A Ga atom (bonded to 4 O; 3.42 Å from the defect) at an O vacancy holding one H (charge +1; as H on metal; the missing O was bonded to 1 Ga and 3 Zn; nearest metals Ga at 1.8 Å, Zn at 2.0 Å, Zn at 2.3 Å, Zn at 2.8 Å and Ga at 3.4 Å) in amorphous 1:3:6 indium-gallium-zinc oxide was studied in r2SCAN meta-GGA (remark: not checked against measurements; a learned potential made the glass; without the cell's charged background, about 0.2 eV higher per unit of positive charge; with the core hole its sign may differ), where its initial-state chemical shift of the Ga 1s binding energy from its mean in the defect-free film equals 0.08 eV and its Ga 1s binding energy shift without final-state effects, relative to the same atom in the absence of the defect equals 0.15 eV.
Within GGA-PBEsol, Pd3 cluster on Rh(111) (most stable configuration found, no reaction with the surface) (remark: the same calculation in r2SCAN+rVV10 missed its lab check) is found to have a binding energy per atom relative to isolated adatoms (positive = bound) of 0.28 eV, a detachment energy of one atom to an isolated adatom of 0.54 eV, an excess energy per atom relative to the bulk metal of 0.44 eV and an average binding energy per atom of the supported cluster, free-atom reference (positive = bound) of 4.00 eV.
The recoil ejection of HfF2 from the surface of (-111) surface of monoclinic HfO2, hydroxylated with 2.3 terminal and 2.3 bridging OH groups per nm², after exchange of OH for F at 3.1 per nm² (Hf at z_top − 1.85 Å (z_top = highest atom), HfF2 kicked as one unit along the outward normal with its shared ligands, bonded to the surface via 5 Hf-O and 1 F-Hf, A = 1.31 nm², T = 0 K, 17.37 eV recoil, single trajectory, fragment = kicked atoms + ligands that went with them − any that came off) was studied in r2SCAN molecular dynamics (remark: may be off, as the trajectory didn't conserve energy well), where its F_restore on the departing fragment, t = 155.8 fs equals 2.50 eV/Å, its F_restore on the departing fragment, t = 205.3 fs equals 0.78 eV/Å and its F_restore on the departing fragment, t = 263.8 fs equals 0.74 eV/Å.
the elementary step SiH4* ⟶ SiH3* + H* on a Ru(0001) surface precovered with hexafluoroacetylacetonate at 1.3 nm⁻² (1.59 nm² cell, hfac: hexafluoroacetylacetonate) was studied in optB88-vdW//rev-vdW-DF2 (remark: the same calculation in rev-vdW-DF2 missed its lab check on clean surfaces' barriers; no saddle, as the path falls straight to the products; a reactant or product has no intact minimum), where its energy of the highest point on the proposed reaction path with respect to the isolated adsorbed products equals 0.24 eV and its E_max(proposed path) − E(gas-phase reactant) equals -2.72 eV.
Within r2SCAN+rVV10, the reaction Ga* + 3 F* + H2(g) → Ga vacancy + GaHF2(g) + HF(g) at a top Ga atom (originally bonded to 5 F) on GaF3(01-12) at its fivefold site (2.01 nm² cell) (remark: this method missed its lab check on which materials etch) is found to have an overall ΔE per removed atom of 5.07 eV.
Substitutional Sr on the Ga site (SrGa) in IGZO (space group R3m) (orientationally averaged, ordered configuration, 1×10²⁰ cm⁻³ defects in the -1 charge state, without scattering by free carriers) was studied in r2SCAN + T-matrix and Boltzmann transport (remark: this method missed its lab check on dopants that give free carriers; the defect's scattering is probably a little low; the real, disordered material conducts heat much less well), where its lattice thermal conductivity at 300 K with defect scattering from force-constant changes only equals 18.5 W/m-K.
Within r2SCAN meta-GGA, an Al–Ga defect pair (AlMg–GaMg) in magnesium monoxide (most stable geometry for each charge state) (remark: not checked against measurements) is found to have a lowest eigenvalue of the elastic dipole tensor in charge state 0 (positive for lattice expansion) of 7.4 eV, a middle principal value of the elastic dipole tensor Pij at q = 0 (positive = expands the crystal) of 9.9 eV and a largest eigenvalue of the defect force-dipole tensor at charge 0 (positive when the defect expands the lattice) of 13.0 eV.
F hopping between interstitial positions in molybdenum mononitride (space group Pnma) (highest saddle point for 3D diffusion, F coordinated by 3 N and 4 Mo, host N displaced from lattice sites) was studied in r2SCAN meta-GGA, where its lower vibrational energy ħω of F perpendicular to the migration path (host atoms fixed) equals 48 meV and its higher vibrational energy ħω of F perpendicular to the migration path (host atoms fixed) equals 82 meV.
Within harmonic transition-state theory on rev-vdW-DF2, the elementary step Ta(CO)2(ad) → Ta(CO)(ad) + CO(ad) on ε-TaN(10-11) terminated by N atoms (remark: this method missed its lab check on barriers; a lower minimum than the products' lies just after the saddle) is found to have a lg(k_rev/s⁻¹) at 300 °C, site-normalised, unit coverages of 13.1.
the second intermediate in the aqueous cleavage of the Si-O bond of Si-OH at a corner of the cube Si8O12, whose other corners bear H (a cluster model of SiO2) by HF (3 further explicit waters, etchant at 1 mol/L, associative path; at this point: adduct) was studied in ωB97M-V/SMD//B3LYP-D4, where its Wiberg bond index (WBI) for the Si-O bond to the departing group equals 0.37, its IAO charge on the central Si atom equals 1.95 e, its charge of the departing O atom in the intrinsic atomic orbital basis equals -0.71 e and its Wiberg bond index (WBI) for the new Si-F bond equals 0.61.
The band of the bend of CH bonded to three C (the higher in wavenumber of 2 such; 24 modes per cell) on diamond(100)-(2×1), with one H on each dimer atom (cell area 1.0 nm²) was studied in r2SCAN+rVV10 (remark: not checked against measurements), where its infrared intensity per cell for polarization perpendicular to the surface equals 0.1 km/mol.
CHC* → C2* + H*, Al/Cu-terminated θ-CuAl2(101) was studied in r2SCAN+rVV10//rev-vdW-DF2 (remark: the same calculation in rev-vdW-DF2 missed its lab check; the surface itself rearranges), where its intrinsic activation energy of the surface step, from the adsorbed reactant equals 1.54 eV.